[r2SCAN+rVV10] Sr/Zr co-doped CaTiO₃ perovskite (4 Sr replacing Ca and 4 Zr replacing Ti per 8 f.u.), quasi-random site occupation (one cell), zero-stress geometry (remark: not checked against measurements; the perovskite cell's tilts and polarity may come from its cation order): formation energy relative to 0.5 perovskite CaTiO₃ + 0.5 perovskite SrZrO₃ = 127.7 meV per formula unit